Calculated properties

Sr2RhZn (R3m) was studied in SevenNet-l3i5 (machine-learned potential) (remark: without LO-TO splitting), where its highest-frequency Γ mode without LO–TO splitting equals 206 cm^-1.
Co4Ni2Pd3 (C2/m) was studied in EAM (force field) (remark: without LO-TO splitting), where its highest-frequency Γ mode without LO–TO splitting equals 257 cm^-1.
Co6NiSn2Ta2 (P3m1) was studied in MACE-MPA-0 (machine-learned potential) (remark: without LO-TO splitting), where its highest-frequency Γ mode without LO–TO splitting equals 286 cm^-1.
Within PET-OMat-S+D3(BJ) (machine-learned potential), C26H28N4O2 (P21/c) (remark: without LO-TO splitting) is found to have a highest-frequency Γ mode without LO–TO splitting of 3130 cm^-1.
Within PET-OMat-S (machine-learned potential), NiAg3Cu4 (Pmm2) (remark: without LO-TO splitting) is found to have a highest-frequency Γ mode without LO–TO splitting of 216 cm^-1.
Within rVV10, C9H9ClO3 (P21) (at p = 1 GPa) (remark: without LO-TO splitting) is found to have a highest-frequency Γ mode without LO–TO splitting of 3155 cm^-1.
monoclinic Ba2BiO6Ta (+1% strain applied along the [100] axis) was studied in DFT-PBEsol (remark: without LO-TO splitting), where its highest-frequency Γ mode without LO–TO splitting equals 759 cm^-1.
Within DFT-PBEsol, N6SiW5 (P3m1) (remark: without LO-TO splitting) is found to have a highest-frequency Γ mode without LO–TO splitting of 958 cm^-1.
Sb2SrZr (R-3m) was studied in PET-OMAD-S (machine-learned potential) (remark: without LO-TO splitting), where its highest-frequency Γ mode without LO–TO splitting equals 180 cm^-1.
MoAl5 (R32) was studied in DFT-HSE06 (remark: without LO-TO splitting), where its highest-frequency Γ mode without LO–TO splitting equals 411 cm^-1.
Bi2Ti3VZr3 (P-62m) was studied in PET-OMat-S (machine-learned potential) (remark: without LO-TO splitting), where its highest-frequency Γ mode without LO–TO splitting equals 268 cm^-1.
FNaO2Se (P21/m) was studied in SevenNet-0 (machine-learned potential) (remark: without LO-TO splitting), where its highest-frequency Γ mode without LO–TO splitting equals 848 cm^-1.